Calculated properties

Mn3Co2Ni7 (P2/m), neutral vacant Ni site (VNi) (site 2 of 5), 24-atom cell | r2SCAN | avg. 1NN radial relaxation around the defect (+ outward, − inward) -0.011 Å | greatest distance moved by any host atom 0.074 Å
In6C3TeS2 (Cm) | revPBE+D3(BJ) | E_mix (ref. In2CTe and In2CS, both R3m) 6.645 meV per atom
Mg3ZnSi4N8 (P1) | PBE | volume 11 A^3/atom
As2Sb2SeTe5, sheet | revPBE (remark: doubtful) | electron affinity 4.3 eV